DD-PBE0 on HSE06 geometries predicts that the V_N-Zr_Al associate in wurtzite aluminium nitride (charge -1, spin 1/2, about Cs symmetry, nucleus: N with 4 Al at 1.85 to 1.94 Å, 3.71 Å from the atom with the most spin, mean of 2 alike) has a ¹⁴N isotropic hyperfine coupling constant of 2.21 MHz, a dipolar hyperfine coupling T of ¹⁴N (A∥ = A_iso + 2T) of 0.56 MHz, a ¹⁴N nuclear quadrupole coupling constant of -0.15 MHz and a net spin within the atom's Voronoi cell of 0.008 electrons.
PBEsol on HSE06 geometries predicts that a Co_Si center in disilicon dinitride oxide (Si2N2O) (Cmc21, orthorhombic) (charge -2, spin 3/2, about C1 symmetry, nucleus: N with 2 Si at 1.65 Å and 1 Co at 1.96 Å, 1.96 Å from the atom with the most spin, the higher in isotropic coupling's size of 2 such) has a ¹⁴N isotropic hyperfine coupling constant of 5.84 MHz, a dipolar hyperfine coupling T of ¹⁴N (A∥ = A_iso + 2T) of 1.06 MHz, a ¹⁴N nuclear quadrupole coupling constant of -1.20 MHz and a net spin within the atom's Voronoi cell of 0.089 electrons.